Relaxed structures from a DFT study of Ge on As's site at the As core of the Lomer edge dislocation in GaAs (F-43m)

They can include metastable forms and reference structures, such as a clean host or a free molecule. Learned potentials proposed many of the starting structures, and made any amorphous part.

The defect in the dipole's cell (As279Ga280Ge, net moment 0.4 μB), relaxed in r2SCAN:
560
Lattice="19.9079 -20.1493 -2.0116 19.9108 20.1493 1.9971 0 0 16.0337" pbc="T T T"
Ga 19.944 -18.003 -0.008
As 22.041 -16.564 -0.01
As 18.071 -16.506 -0.009
Ga 24.438 -12.285 -0.01
Ga 20.447 -12.247 -0.01
Ga 16.551 -12.138 -0.008
Ga 12.634 -11.974 -0.006
As 26.515 -10.887 -0.01
As 22.46 -10.811 -0.01
As 10.616 -10.667 -0.004
As 14.641 -10.673 -0.007
As 18.537 -10.75 -0.009
Ga 8.624 -6.67 -0.002
Ga 12.602 -6.67 -0.007
Ga 16.508 -6.56 -0.007
Ga 20.381 -6.474 -0.009
Ga 24.394 -6.465 -0.01
Ga 28.488 -6.377 -0.013
Ga 32.577 -6.377 -0.015
As 10.614 -5.362 -0.004
As 6.718 -5.222 -0.002
As 14.51 -5.222 -0.006
As 18.365 -5.035 -0.007
As 22.329 -5.025 -0.008
As 26.368 -4.974 -0.007
As 34.696 -4.994 -0.012
As 30.524 -4.859 0.005
Ga 9.393 -1.239 -0.004
Ga 11.829 -1.241 -0.003
Ga 5.542 -0.822 -0.001
Ga 15.681 -0.822 -0.007
Ga 1.526 -0.74 0
Ga 19.699 -0.741 -0.007
Ga 23.74 -0.696 -0.007
Ga 37.299 -0.697 -0.003
Ga 27.834 -0.625 0.003
Ga 33.211 -0.649 0.027
As 19.543 -19.403 1.994
Ga 18.294 -15.093 1.994
Ga 22.259 -15.142 1.994
As 20.331 -13.669 1.994
As 24.349 -13.74 1.994
As 16.477 -13.513 1.996
Ga 18.541 -9.357 1.995
Ga 22.467 -9.365 1.994
Ga 26.511 -9.393 1.994
Ga 10.615 -9.325 2
Ga 14.634 -9.328 1.996
As 8.604 -8.012 2.002
As 12.627 -8.012 1.998
As 16.586 -7.929 1.997
As 20.48 -7.897 1.995
As 24.474 -7.928 1.994
As 28.517 -7.877 1.994
Ga 10.611 -4.031 2
Ga 6.835 -3.861 2.003
Ga 14.39 -3.861 1.997
Ga 18.168 -3.623 1.997
Ga 22.14 -3.593 1.995
Ga 26.238 -3.507 1.994
Ga 34.766 -3.515 1.989
Ga 30.63 -3.314 1.994
As 8.786 -2.515 1.999
As 12.439 -2.516 2.002
As 5.111 -2.213 2.003
As 16.116 -2.213 1.998
As 20.055 -2.146 1.997
As 24.064 -2.116 1.996
As 36.972 -2.128 1.989
As 28.236 -2.033 1.994
Ge 32.826 -2.029 1.993
Ga 8.181 1.907 2.001
Ga 13.043 1.906 2.001
Ga 4.05 2.098 2.003
Ga 17.179 2.096 1.998
Ga 21.196 2.146 1.997
Ga 25.135 2.206 1.997
Ga 35.923 2.201 1.989
Ga 28.799 2.685 1.993
Ga 32.26 2.674 1.991
As 10.615 3.101 2.001
As 6.239 3.464 2.001
As 14.991 3.459 2.001
As 19.099 3.581 2
As 23.073 3.639 1.998
As 26.774 3.937 1.995
As 34.282 3.934 1.991
As 30.532 4.282 1.993
Ga 8.604 7.716 2.001
Ga 12.632 7.715 2
Ga 16.705 7.86 2
Ga 20.697 7.896 1.999
Ga 24.592 8.01 1.997
Ga 28.509 8.176 1.994
As 10.618 9.238 2.001
As 14.628 9.259 2
As 18.684 9.33 2
As 22.605 9.396 1.998
As 26.501 9.477 1.996
Ga 24.631 13.589 1.997
Ga 16.754 13.671 1.993
Ga 20.758 13.674 1.998
As 18.811 15.121 2
As 22.774 15.112 1.997
Ga 19.943 -18.004 3.996
As 22.04 -16.565 3.998
As 18.072 -16.503 4.001
Ga 24.438 -12.285 3.998
Ga 20.447 -12.248 3.998
Ga 16.551 -12.138 4
Ga 12.634 -11.973 4.002
As 26.515 -10.887 3.998
As 22.46 -10.811 3.998
As 10.616 -10.667 4.004
As 14.641 -10.672 4.001
As 18.537 -10.75 4
Ga 8.624 -6.67 4.006
Ga 12.602 -6.67 4.002
Ga 16.508 -6.56 4.001
Ga 20.381 -6.474 3.999
Ga 24.394 -6.465 3.998
Ga 28.487 -6.377 4.001
Ga 32.58 -6.376 4.002
As 10.614 -5.362 4.004
As 6.718 -5.222 4.006
As 14.51 -5.221 4.002
As 18.366 -5.035 4.001
As 22.329 -5.025 3.999
As 26.368 -4.974 3.995
As 34.697 -4.993 3.993
As 30.524 -4.86 3.982
Ga 9.393 -1.24 4.004
Ga 11.829 -1.241 4.005
Ga 5.542 -0.822 4.007
Ga 15.681 -0.822 4.001
Ga 1.527 -0.74 4.006
Ga 19.699 -0.741 4.001
Ga 23.74 -0.696 3.999
Ga 37.298 -0.698 3.982
Ga 27.834 -0.625 3.986
Ga 33.208 -0.648 3.957
As 7.742 0.525 4.004
As 13.483 0.523 4.006
As 3.669 0.695 4.007
As 17.559 0.693 4.002
As 21.593 0.747 4.001
As 25.631 0.821 4
As 35.415 0.829 3.998
As 29.29 1.351 3.999
As 31.777 1.353 4.01
Ga 10.616 4.631 4.005
Ga 6.405 4.908 4.005
Ga 14.827 4.905 4.004
Ga 18.882 5.005 4.003
Ga 22.851 5.053 4.002
Ga 26.681 5.308 3.998
Ga 34.374 5.307 3.992
Ga 30.528 5.581 3.996
As 8.583 6.209 4.005
As 12.65 6.208 4.005
As 16.792 6.405 4.004
As 20.813 6.473 4.004
As 24.666 6.634 4.001
As 28.518 6.843 3.998
As 32.537 6.843 3.996
Ga 10.622 10.748 4.005
Ga 14.636 10.754 4.004
Ga 18.677 10.778 4.004
Ga 22.6 10.79 4.002
Ga 26.506 10.822 4
As 16.673 12.215 4.004
As 20.661 12.248 4.002
As 24.555 12.22 4.001
As 12.63 12.271 4.005
Ga 22.969 16.526 4.001
Ga 18.995 16.561 4.002
As 21.085 18.002 4
As 19.541 -19.402 6.002
Ga 18.293 -15.092 6.004
Ga 22.258 -15.142 6.002
As 20.331 -13.669 6.003
As 24.348 -13.74 6.002
As 16.478 -13.511 6.006
Ga 18.541 -9.357 6.003
Ga 22.466 -9.366 6.002
Ga 26.508 -9.397 6.004
Ga 10.615 -9.325 6.008
Ga 14.634 -9.327 6.005
As 8.604 -8.011 6.01
As 12.627 -8.011 6.006
As 16.586 -7.928 6.005
As 20.48 -7.897 6.004
As 24.473 -7.929 6.002
As 28.514 -7.883 6.002
Ga 10.61 -4.031 6.008
Ga 6.833 -3.861 6.011
Ga 14.39 -3.861 6.006
Ga 18.17 -3.623 6.005
Ga 22.144 -3.594 6.003
Ga 26.24 -3.518 5.999
Ga 34.806 -3.528 5.99
Ga 30.553 -3.375 5.992
As 8.785 -2.515 6.007
As 12.438 -2.516 6.011
As 5.107 -2.214 6.011
As 16.117 -2.213 6.006
As 20.057 -2.146 6.005
As 24.07 -2.116 6.003
As 36.973 -2.117 5.993
As 28.239 -2.023 5.998
As 32.821 -2.012 6.006
Ga 8.181 1.907 6.009
Ga 13.043 1.906 6.009
Ga 4.049 2.098 6.011
Ga 17.179 2.096 6.006
Ga 21.196 2.146 6.005
Ga 25.135 2.206 6.003
Ga 35.925 2.208 5.988
Ga 28.795 2.685 5.999
Ga 32.258 2.697 5.998
As 10.615 3.101 6.009
As 6.238 3.463 6.009
As 14.991 3.459 6.009
As 19.099 3.581 6.008
As 23.072 3.638 6.007
As 26.772 3.938 6.004
As 34.286 3.942 6.001
As 30.523 4.291 6.006
Ga 8.604 7.716 6.009
Ga 12.632 7.715 6.009
Ga 16.704 7.86 6.008
Ga 20.697 7.896 6.008
Ga 24.592 8.011 6.005
Ga 28.51 8.177 6.002
As 10.618 9.238 6.009
As 14.628 9.259 6.008
As 18.684 9.33 6.008
As 22.605 9.396 6.006
As 26.502 9.477 6.004
Ga 24.63 13.589 6.005
Ga 16.752 13.67 6.017
Ga 20.757 13.675 6.006
As 18.81 15.12 6.004
As 22.773 15.112 6.004
Ga 19.941 -18.005 8.008
As 22.038 -16.566 8.006
As 18.068 -16.507 8.007
Ga 24.436 -12.287 8.007
Ga 20.447 -12.247 8.007
Ga 16.551 -12.135 8.009
Ga 12.634 -11.97 8.011
As 26.514 -10.89 8.007
As 22.46 -10.811 8.006
As 10.616 -10.665 8.013
As 14.642 -10.67 8.009
As 18.538 -10.749 8.008
Ga 8.624 -6.67 8.015
Ga 12.602 -6.67 8.01
Ga 16.508 -6.56 8.009
Ga 20.381 -6.474 8.008
Ga 24.391 -6.468 8.006
Ga 28.478 -6.384 8.006
Ga 32.581 -6.387 8.005
As 10.614 -5.362 8.013
As 6.717 -5.222 8.015
As 14.51 -5.221 8.011
As 18.366 -5.035 8.009
As 22.329 -5.025 8.008
As 26.367 -4.975 8.005
As 34.687 -4.979 8.002
As 30.527 -4.862 8.004
Ga 9.392 -1.24 8.012
Ga 11.828 -1.241 8.014
Ga 5.54 -0.823 8.016
Ga 15.682 -0.822 8.01
Ga 1.525 -0.742 8.014
Ga 19.701 -0.742 8.009
Ga 23.741 -0.698 8.007
Ga 37.305 -0.701 7.997
Ga 27.835 -0.625 8.001
Ga 33.221 -0.63 8.006
As 7.741 0.524 8.012
As 13.484 0.522 8.014
As 3.666 0.694 8.015
As 17.56 0.693 8.01
As 21.595 0.746 8.01
As 25.633 0.82 8.008
As 35.42 0.824 7.998
As 29.287 1.35 8.005
As 31.775 1.352 8.003
Ga 10.616 4.63 8.013
Ga 6.404 4.907 8.014
Ga 14.827 4.904 8.013
Ga 18.882 5.004 8.012
Ga 22.852 5.052 8.011
Ga 26.681 5.309 8.008
Ga 34.375 5.311 8.003
Ga 30.525 5.587 8.008
As 8.582 6.208 8.013
As 12.65 6.206 8.013
As 16.793 6.404 8.013
As 20.813 6.473 8.012
As 24.665 6.635 8.01
As 28.515 6.847 8.009
As 32.537 6.846 8.005
Ga 10.619 10.742 8.015
Ga 14.637 10.749 8.014
Ga 18.682 10.772 8.016
Ga 22.601 10.79 8.011
Ga 26.506 10.823 8.008
As 16.677 12.206 8.017
As 20.661 12.248 8.01
As 24.555 12.22 8.009
As 12.629 12.265 8.013
Ga 22.965 16.525 8.008
Ga 18.992 16.555 8.007
As 21.079 18.002 8.007
As 19.542 -19.402 10.014
Ga 18.293 -15.092 10.011
Ga 22.257 -15.143 10.011
As 20.331 -13.669 10.01
As 24.347 -13.741 10.01
As 16.478 -13.511 10.012
Ga 18.541 -9.357 10.013
Ga 22.465 -9.366 10.011
Ga 26.507 -9.398 10.011
Ga 10.615 -9.325 10.017
Ga 14.634 -9.327 10.014
As 8.603 -8.011 10.019
As 12.627 -8.011 10.015
As 16.586 -7.928 10.014
As 20.48 -7.897 10.012
As 24.473 -7.929 10.011
As 28.515 -7.882 10.011
Ga 10.61 -4.031 10.017
Ga 6.832 -3.861 10.02
Ga 14.39 -3.86 10.014
Ga 18.17 -3.624 10.014
Ga 22.144 -3.595 10.012
Ga 26.237 -3.521 10.011
Ga 34.818 -3.527 10.009
Ga 30.535 -3.372 10.01
As 8.785 -2.515 10.015
As 12.438 -2.516 10.019
As 5.107 -2.214 10.02
As 16.117 -2.213 10.014
As 20.058 -2.146 10.014
As 24.07 -2.116 10.013
As 36.978 -2.116 10.006
As 28.234 -2.022 10.011
As 32.821 -2.023 10.01
Ga 8.179 1.906 10.017
Ga 13.043 1.905 10.017
Ga 4.047 2.096 10.02
Ga 17.18 2.095 10.014
Ga 21.197 2.145 10.014
Ga 25.137 2.204 10.013
Ga 35.918 2.204 10.005
Ga 28.797 2.684 10.01
Ga 32.261 2.685 10.009
As 10.614 3.1 10.017
As 6.237 3.463 10.017
As 14.991 3.458 10.017
As 19.1 3.58 10.016
As 23.074 3.637 10.015
As 26.773 3.937 10.011
As 34.283 3.94 10.008
As 30.527 4.285 10.01
Ga 8.602 7.713 10.018
Ga 12.632 7.712 10.018
Ga 16.705 7.858 10.017
Ga 20.699 7.894 10.017
Ga 24.592 8.011 10.014
Ga 28.507 8.181 10.011
As 10.617 9.235 10.018
As 14.628 9.256 10.017
As 18.686 9.327 10.019
As 22.605 9.396 10.015
As 26.499 9.48 10.013
Ga 24.63 13.589 10.013
Ga 16.753 13.675 10.016
Ga 20.758 13.673 10.014
As 18.811 15.122 10.013
As 22.772 15.113 10.013
Ga 19.943 -18.004 12.02
As 22.04 -16.565 12.015
As 18.073 -16.503 12.014
Ga 24.437 -12.287 12.014
Ga 20.446 -12.248 12.015
Ga 16.551 -12.138 12.018
Ga 12.634 -11.973 12.02
As 26.514 -10.889 12.014
As 22.459 -10.812 12.015
As 10.616 -10.667 12.021
As 14.641 -10.672 12.018
As 18.537 -10.75 12.016
Ga 8.624 -6.67 12.023
Ga 12.602 -6.67 12.019
Ga 16.508 -6.56 12.018
Ga 20.381 -6.474 12.017
Ga 24.392 -6.468 12.016
Ga 28.477 -6.384 12.016
Ga 32.58 -6.387 12.014
As 10.614 -5.362 12.022
As 6.717 -5.222 12.024
As 14.51 -5.221 12.019
As 18.366 -5.035 12.018
As 22.329 -5.025 12.017
As 26.367 -4.975 12.017
As 34.687 -4.98 12.015
As 30.527 -4.862 12.016
Ga 9.392 -1.24 12.021
Ga 11.828 -1.241 12.022
Ga 5.54 -0.823 12.025
Ga 15.682 -0.822 12.018
Ga 1.525 -0.742 12.025
Ga 19.701 -0.742 12.018
Ga 23.741 -0.698 12.018
Ga 37.306 -0.701 12.015
Ga 27.835 -0.625 12.021
Ga 33.222 -0.629 12.013
As 7.741 0.524 12.021
As 13.484 0.522 12.023
As 3.666 0.694 12.024
As 17.56 0.693 12.019
As 21.595 0.746 12.019
As 25.633 0.82 12.019
As 35.421 0.825 12.013
As 29.287 1.35 12.015
As 31.775 1.352 12.015
Ga 10.616 4.628 12.021
Ga 6.403 4.906 12.022
Ga 14.827 4.903 12.021
Ga 18.883 5.003 12.02
Ga 22.853 5.051 12.019
Ga 26.681 5.309 12.016
Ga 34.375 5.311 12.012
Ga 30.525 5.587 12.011
As 8.582 6.206 12.022
As 12.65 6.205 12.021
As 16.793 6.402 12.021
As 20.815 6.471 12.02
As 24.666 6.634 12.017
As 28.515 6.847 12.013
As 32.537 6.846 12.011
Ga 10.619 10.74 12.022
Ga 14.638 10.748 12.021
Ga 18.679 10.777 12.021
Ga 22.6 10.79 12.019
Ga 26.506 10.823 12.018
As 16.672 12.214 12.021
As 20.66 12.248 12.019
As 24.554 12.22 12.018
As 12.63 12.265 12.021
Ga 22.965 16.525 12.017
Ga 18.994 16.552 12.019
As 21.079 18.002 12.017
As 19.543 -19.402 14.022
Ga 18.294 -15.093 14.021
Ga 22.259 -15.142 14.02
As 20.331 -13.669 14.019
As 24.348 -13.74 14.019
As 16.477 -13.513 14.022
Ga 18.54 -9.357 14.021
Ga 22.466 -9.366 14.019
Ga 26.508 -9.397 14.018
Ga 10.615 -9.326 14.025
Ga 14.634 -9.328 14.022
As 8.604 -8.012 14.027
As 12.627 -8.012 14.023
As 16.585 -7.929 14.022
As 20.48 -7.898 14.021
As 24.473 -7.929 14.02
As 28.514 -7.882 14.02
Ga 10.61 -4.03 14.026
Ga 6.833 -3.861 14.029
Ga 14.39 -3.861 14.023
Ga 18.17 -3.623 14.022
Ga 22.144 -3.594 14.022
Ga 26.24 -3.518 14.023
Ga 34.808 -3.526 14.025
Ga 30.552 -3.376 14.027
As 8.785 -2.515 14.024
As 12.439 -2.516 14.028
As 5.107 -2.214 14.029
As 16.117 -2.213 14.023
As 20.058 -2.146 14.023
As 24.07 -2.116 14.022
As 36.974 -2.117 14.02
As 28.239 -2.023 14.024
As 32.822 -2.012 14.012
Ga 8.18 1.906 14.026
Ga 13.043 1.905 14.026
Ga 4.049 2.097 14.029
Ga 17.179 2.095 14.023
Ga 21.196 2.145 14.023
Ga 25.135 2.206 14.024
Ga 35.926 2.209 14.023
Ga 28.796 2.685 14.021
Ga 32.258 2.697 14.02
As 10.614 3.1 14.026
As 6.238 3.463 14.026
As 14.991 3.458 14.026
As 19.099 3.58 14.025
As 23.073 3.638 14.024
As 26.772 3.938 14.019
As 34.285 3.941 14.014
As 30.523 4.291 14.013
Ga 8.603 7.713 14.026
Ga 12.632 7.712 14.025
Ga 16.705 7.858 14.024
Ga 20.699 7.895 14.023
Ga 24.592 8.01 14.022
Ga 28.51 8.177 14.02
As 10.617 9.235 14.026
As 14.628 9.256 14.025
As 18.686 9.327 14.023
As 22.605 9.396 14.023
As 26.502 9.477 14.021
Ga 24.63 13.589 14.022
Ga 16.754 13.675 14.025
Ga 20.758 13.673 14.024
As 18.811 15.122 14.024
As 22.772 15.113 14.022
As 7.742 0.525 16.03
As 13.483 0.523 16.031
As 3.668 0.695 16.032
As 17.559 0.693 16.028
As 21.593 0.747 16.027
As 25.632 0.821 16.027
As 35.416 0.829 16.013
As 29.291 1.35 16.021
As 31.777 1.352 16.008
Ga 10.616 4.63 16.03
Ga 6.404 4.907 16.031
Ga 14.827 4.904 16.029
Ga 18.882 5.004 16.029
Ga 22.851 5.053 16.028
Ga 26.681 5.308 16.025
Ga 34.374 5.307 16.022
Ga 30.528 5.581 16.023
As 8.583 6.208 16.031
As 12.65 6.206 16.03
As 16.793 6.404 16.03
As 20.813 6.473 16.029
As 24.666 6.634 16.026
As 28.518 6.844 16.024
As 32.537 6.843 16.02
Ga 10.62 10.743 16.028
Ga 14.637 10.749 16.028
Ga 18.681 10.774 16.026
Ga 22.601 10.79 16.027
Ga 26.507 10.822 16.026
As 16.676 12.207 16.025
As 20.661 12.247 16.028
As 24.555 12.219 16.026
As 12.629 12.265 16.03
Ga 22.965 16.525 16.027
Ga 18.992 16.554 16.03
As 21.079 18.003 16.027
